Simulation summary

Cd4Zn4SbSe5Te2 [Pmm2, No. 25], large pair separation
functional: DFT (LDA)
max. atomic spin moment ms: 0.000 μ_B

Bi2O2Se [I4/mmm], N substituting for O, 1 in 10
functional: DFT-PBEsol
max. atomic spin moment ms: 0.174 μ_B

MgNiTi2O6 [R3]
functional: DFT-PBEsol
max. atomic spin moment ms: 1.488 μ_B

R-phase BiFeO3
functional: r²SCAN+rVV10
max. atomic spin moment ms: 3.746 μ_B
measured: ordered moment 3.75 μB (R3c, for Fe)

W2MoCrN4 [Cm]
functional: hybrid DFT (HSE06)
max. atomic spin moment ms: 2.513 μ_B

Ni4ZnCdO8 [I-4, No. 82]
functional: hybrid DFT (HSE06)
max. atomic spin moment ms: 0.877 μ_B

NiNbO4 (0 0 1) surface [P2/c, No. 13], 9.9 Å thick film
functional: DFT-PBEsol
max. atomic spin moment ms: 0.711 μ_B

BaTiO3 [Pm, No. 6], neutral V_Ti defect, periodic cell with 30 atoms
functional: DFT-PBE
max. atomic spin moment ms: 0.415 μ_B